HSEsol predicts that Al2MgSe4 (space group P-3m1) has a computed least direct gap of 0.43 eV.
DFT-r2SCAN predicts that Cs2O8SbSc2Sm (space group P-1) (remark: 4f levels left out) has a computed least direct gap of 3.79 eV.
DFT-HSE06 gives BrI5PdRb2 (space group I4mm) a computed least direct gap of 0.41 eV.
DFT-HSE06 gives AgCl2Cs (space group Cmcm) a computed least direct gap of 4.23 eV.
DFT-HSE06 gives CaPtO3 (space group R-3) a computed least direct gap of 3.48 eV.
DFT-HSE06 gives CuIN2 (space group Pmn21) a computed least direct gap of 3.16 eV.
DFT-HSE06 gives CuIMnSe (space group P3m1) a computed least direct gap of 3.22 eV.
DFT-HSE06 predicts that CuEuScTe3 (space group Cmcm) has a computed least direct gap of 1.02 eV and a density of 6.44 g/cm³.
DFT-r2SCAN gives AgIK2O6 (space group Cmmm) a computed least direct gap of 0.48 eV.
DFT-HSE06 gives OV (space group P63/mmc) a computed least direct gap of 2.20 eV.
DFT-HSE06 predicts that Au2CsSb (space group I41/amd) has a computed least direct gap of 1.70 eV.
DFT-HSE06 gives CrPd3S4 (space group P42/m) a computed least direct gap of 1.70 eV.
HSEsol predicts that BiBr3Cu2Te (space group P3m1) has a computed least direct gap of 0.86 eV, a computed band gap with spin-orbit coupling of 0.07 eV, a density of 6.02 g/cm³ and an energy above competing phases of 50 meV/atom.
DFT-HSE06 gives CsF6Sb (space group Fm-3m) a computed least direct gap of 8.18 eV, a density of 2.58 g/cm³ and an energy above competing phases of 6 meV/atom.
DFT-PBE predicts that CuK2P (space group Cmcm) has a computed least direct gap of 1.21 eV.
DFT-HSE06 gives KS3Sb (space group Pc) a computed least direct gap of 1.94 eV.